When potassium sodium hydride (KNa2H3) (space group Immm, No. 71) is calculated with MACE-MPA-0 (machine-learned potential) (remark: without LO-TO splitting), the top optical phonon is 931 cm⁻¹.

We ran r²SCAN on YCuIn3 (space group Fmm2) and found that its volume is 22.6 Å³ per atom.

When MgCdZn2S4 (space group R3m) (-2.4% uniaxial strain along [11-20]) is calculated with mBJ, the calculated smallest direct gap is 3.092 eV.

When barium molybdenum oxide (Ba3MoO6) (space group C2/m, No. 12) (biaxially strained by +1.5% in the (001) plane, cell otherwise fixed) is calculated with r²SCAN, the static permittivity is 46.0.

We ran SevenNet-l3i5 (machine-learned potential) on CdZn3Se3Te (space group R3m, No. 160) and found that its elastic constant C44 is 16.07 GPa, its Poisson's ratio (Hill average) is 0.336, its longitudinal speed of sound in a polycrystal is 3.807 km/s, its transverse speed of sound in a polycrystal is 1.894 km/s and its elastic Debye temperature is 212.0 K.

We ran mTASK on CaS3 (space group Aea2) and found that its calculated smallest direct gap is 2.064 eV.

When lutetium indium aluminum oxide (LuInAl2O6) (space group P-3m1, No. 164) is calculated with HSE, the calculated smallest direct gap is 4.679 eV.

When Li3SbTe4 (space group I-42m, No. 121) is calculated with GGA-PBEsol, the energy of formation is -0.47 eV per atom.

When AcHgO6I (space group P312, No. 149) ((10-10) plane strained biaxially by +3%) is calculated with GGA-PBEsol (remark: without LO-TO splitting), the top optical phonon is 672 cm⁻¹.

We ran GW (G₀W₀@HSE06) on barium telluride (BaTe) (space group P6_3/mmc, No. 194) and found that its calculated band gap is 2.62 eV.

When Cs2HgI (space group Cmcm) is calculated with HSE, the volume is 59.2 Å³ per atom.

When NbSiAs (space group P4/nmm, No. 129) is calculated with r2SCAN+rVV10, the density of states within about 0.2 eV of the Fermi level is 0.182 states/eV per atom.

Experimentally, ZrC (Fm-3m) has a formation enthalpy of -1.05 eV/atom (298 K). We ran LDA on rock-salt ZrC and found that its energy of formation is -0.96 eV per atom.

When SnGe7Si4 (space group P1, No. 1) ((001) plane strained biaxially by -0.8%) is calculated with r²SCAN, the lowest optical phonon at the zone centre (negative if imaginary) is 67.98 cm⁻¹.

We ran RPA@r2SCAN on CuInSiGeO6 (space group R3, No. 146) and found that its energy of formation is -1.76 eV per atom.

We ran GGA-PBEsol on Au2In2Sb (space group P-3m1) (-1.5% uniaxial strain along [11-20]) and found that its lowest optical phonon at the zone centre (negative if imaginary) is 50.12 cm⁻¹.

We ran HSE on intermetallic LiYAl4 (space group P-3m1, No. 164) and found that its calculated band gap is 0.00 eV.

We ran GGA-PBEsol on LaLuCu2O2S2 (space group P4mm, No. 99) and found that its bulk modulus is 99 GPa.

When intermetallic Zr2Ta2Pt (space group I4/mmm, No. 139) is calculated with GGA-PBEsol, the lowest optical phonon at the zone centre (negative if imaginary) is 81.84 cm⁻¹, the resistivity from phonons at 300 K (in the basal plane) is 24.37 μΩ cm, the resistivity from phonons at 300 K (along c) is 32.84 μΩ cm, the electron-phonon coupling constant λ is 0.586 and the electrons' mean free path at 300 K is 3.921 nm.

We ran HSE on BaLaNO (space group R3m) (+1.5% biaxial strain in the (10-10) plane) (remark: without LO-TO splitting) and found that its top optical phonon is 457 cm⁻¹.

When InAl2NP2 (space group Cm, No. 8) is calculated with r2SCAN+SOC, the calculated smallest direct gap is 0.480 eV.

We ran GGA-PBEsol on YMg3 (space group P63/mmc) (on the lattice of YAl3) and found that its density of states within about 0.2 eV of the Fermi level is 0.668 states/eV per atom.

We ran GGA-PBEsol on Zr2Si2TeSe (space group P4mm, No. 99) (remark: doubtful) and found that its resistivity from phonons at 300 K (in the basal plane) is 20.41 μΩ cm, its resistivity from phonons at 300 K (along c) is 166.7 μΩ cm, its electron-phonon coupling constant λ is 0.090 and its electrons' mean free path at 300 K is 28.38 nm.

When RuCu3Al4 (space group P4/mmm) is calculated with MACE-MPA-0 (machine-learned potential), the lowest optical phonon at the zone centre (negative if imaginary) is 85.70 cm⁻¹.

When vanadium cobalt silicide (VCoSi) (space group F-43m, No. 216) ((001) plane strained biaxially by +0.8%) is calculated with GGA-PBEsol, the lowest optical phonon at the zone centre (negative if imaginary) is 299.8 cm⁻¹, the mean lattice thermal conductivity at 300 K is 54.51 W/(m K), the lattice thermal conductivity across the c axis at 300 K is 53.77 W/(m K), the lattice thermal conductivity along the c axis at 300 K is 56.01 W/(m K) and the mean lattice thermal conductivity at 300 K with a single isotope of each element is 55.26 W/(m K).

We ran HSE on intermetallic MnAlSn (space group Pnma, No. 62) and found that its calculated smallest direct gap is 1.913 eV.

We ran MACE-MPA-0 (machine-learned potential) on cobalt silicide (Co4Si) (space group I4/m, No. 87) and found that its energy of formation is -0.21 eV per atom.

When strontium hafnium vanadium oxide (SrHfV2O8) (space group C2/m, No. 12) (uniaxially strained by +1.5% along [001]) is calculated with HSE, the calculated band gap is 4.61 eV.

We ran PET-OMat-S (machine-learned potential) on SrAgIn (space group C2/m) (remark: without LO-TO splitting) and found that its top optical phonon is 130 cm⁻¹.

When lanthanum iron antimonide (LaFeSb2) (space group P4/nmm, No. 129) is calculated with PET-OMat-S (machine-learned potential) (remark: not the ground state), the volume is 24.4 Å³ per atom.

We ran PET-OMAD-S (machine-learned potential) on barium calcium antimonide (BaCa2Sb2) (space group P-3m1, No. 164) and found that its volume is 37.6 Å³ per atom.

When intermetallic ErNbAl4 (space group F-43m, No. 216) is calculated with HSE, the largest spin moment on one atom is 3.060 μB.